non-crystalline In–Ga–Zn oxide with [In]:[Ga]:[Zn] = 1:3:6, O atom (neighbours Zn at 1.83 Å (which has 2 O), Zn at 1.91 Å (4 O), Zn at 1.96 Å (4 O); 3.29 Å from the defect) at an O vacancy holding one H (charge 0; as H on metal; the missing O was bonded to 2 Ga and 2 Zn; nearest metals Zn at 2.0 Å, Zn at 2.1 Å, Ga at 2.1 Å, Ga at 2.3 Å and Zn at 3.1 Å) by DFT (r2SCAN) (remark: a learned potential made the glass; this form is never the stable one in HSE06) => s-projected atomic spin population (PAW sphere) 0.003 electrons, p-orbital spin population in the atom's PAW sphere 0.059 electrons
amorphous In-Ga-Zn oxide (In:Ga:Zn = 2:1:3), Ga atom (neighbours O at 1.82, 1.85, 1.85 and 1.90 Å; nearest metal Zn at 2.89 Å; 4.85 Å from the defect) at an O vacancy with one H 3.0 Å away (charge 0; as H on metal; the missing O was bonded to 2 In and 2 Zn; the metals nearest to the vacant site are In at 1.8 Å, Zn at 2.1 Å, Zn at 2.1 Å, Zn at 2.5 Å and Zn at 3.4 Å) by HSE06 on r2SCAN geometries (remark: a learned potential made the glass; the structure isn't a minimum in HSE06; this form is never the stable one in HSE06) => s-projected atomic spin population (PAW sphere) 0.002 electrons, p-orbital spin population in the atom's PAW sphere 0.002 electrons, d component of the site-projected spin magnetisation (PAW sphere) 0.001 electrons
InGaZnO4 in a low-density amorphous state at 4.75 g/cm³, In atom (neighbours O at 2.09, 2.17, 2.19, 2.34, 2.36 and 2.40 Å; nearest metal Ga at 3.00 Å; 5.04 Å from the defect) at an O vacancy holding one H (charge 0; as H on metal; the missing O was bonded to 2 In and 1 Zn; nearest metals In at 2.1 Å, Zn at 2.2 Å, In at 2.4 Å, Ga at 3.1 Å and Ga at 3.8 Å) by HSE06 on r2SCAN geometries (remark: a learned potential made the glass; it may ionize in a larger cell; this form is never the stable one in HSE06) => s-projected atomic spin population (PAW sphere) 0.012 electrons, p-orbital spin population in the atom's PAW sphere 0.006 electrons, d component of the site-projected spin magnetisation (PAW sphere) 0.001 electrons
amorphous In-Ga-Zn oxide (In:Ga:Zn = 3:2:1), O atom (neighbours Ga at 1.88 Å (which has 4 O), Zn at 2.01 Å (4 O), In at 2.38 Å (6 O), In at 2.51 Å (6 O); 3.45 Å from the defect) at an O vacancy holding one H (charge 0; as H on metal; the missing O was bonded to 4 In; nearest metals In at 2.1 Å, In at 2.1 Å, In at 2.1 Å, In at 2.6 Å and In at 2.9 Å) by LAK on r2SCAN geometries (remark: a learned potential made the glass; it may ionize in a larger cell; this form is never the stable one in HSE06) => s-projected atomic spin population (PAW sphere) 0.010 electrons, p-orbital spin population in the atom's PAW sphere 0.088 electrons
amorphous In-Ga-Zn oxide (In:Ga:Zn = 1:1:2), In atom (neighbours O at 2.10, 2.11, 2.12, 2.39 and 2.48 Å; nearest metal Ga at 2.92 Å; 2.01 Å from the defect) at an O vacancy with one H 4.0 Å away (charge 0; as H on metal; the missing O was bonded to 2 In and 2 Zn; the metals nearest to the vacant site are Ga at 1.8 Å, In at 2.0 Å, Zn at 2.1 Å, Zn at 2.8 Å and Zn at 3.3 Å) by DFT (r2SCAN) (remark: a learned potential made the glass; this form is never the stable one in HSE06) => s-projected atomic spin population (PAW sphere) 0.021 electrons, p-orbital spin population in the atom's PAW sphere 0.021 electrons, d component of the site-projected spin magnetisation (PAW sphere) 0.007 electrons
amorphous Ga-Zn oxide (Ga:Zn = 5:1), Ga atom (neighbours O at 1.79, 1.83, 1.87 and 1.89 Å; nearest metal Ga at 3.05 Å; 4.66 Å from the defect) at an O vacancy holding one H (charge 0; as H on metal; the missing O was bonded to 3 Ga; nearest metals Ga at 1.6 Å, Ga at 1.7 Å, Ga at 2.3 Å, Ga at 3.3 Å and Ga at 3.4 Å) by LAK on r2SCAN geometries (remark: a learned potential made the glass; this form is never the stable one in HSE06) => s-projected atomic spin population (PAW sphere) 0.002 electrons, p-orbital spin population in the atom's PAW sphere 0.002 electrons, d component of the site-projected spin magnetisation (PAW sphere) 0.001 electrons
amorphous gallium-zinc oxide (2:1 Ga:Zn), Ga atom (neighbours O at 1.82, 1.86, 1.90 and 1.94 Å; nearest metal Ga at 3.13 Å; 3.87 Å from the defect) at an O vacancy holding one H (charge 0; as H on metal; the missing O was bonded to 2 Ga and 2 Zn; nearest metals Ga at 1.8 Å, Ga at 2.0 Å, Zn at 2.1 Å, Zn at 2.7 Å and Zn at 2.8 Å) by LAK on r2SCAN geometries (remark: a learned potential made the glass; this form is never the stable one in HSE06) => s-projected atomic spin population (PAW sphere) 0.010 electrons, p-orbital spin population in the atom's PAW sphere 0.006 electrons, d component of the site-projected spin magnetisation (PAW sphere) 0.000 electrons
amorphous In-Ga oxide (In:Ga = 1:2), In atom (neighbours O at 2.14, 2.14, 2.15, 2.21 and 2.29 Å; nearest metal Ga at 3.20 Å; 3.0 Å from the defect) at an O vacancy holding one H (charge 0; as H on metal; the missing O was bonded to 1 In and 2 Ga; nearest metals Ga at 1.7 Å, In at 2.1 Å, Ga at 2.4 Å, In at 3.0 Å and Ga at 3.6 Å) by HSE06 on r2SCAN geometries (remark: a learned potential made the glass; it may ionize in a larger cell; this form is never the stable one in HSE06) => s-projected atomic spin population (PAW sphere) 0.024 electrons, p-orbital spin population in the atom's PAW sphere 0.013 electrons, d component of the site-projected spin magnetisation (PAW sphere) 0.005 electrons